Computed values

crystal, symmetry, functional, energy of the lowest plasmon for the best-conducting or the mean polarisation [eV]
Y7In3C2, Cmmm, "r2SCAN, for the best-conducting or the mean polarisation", 13.18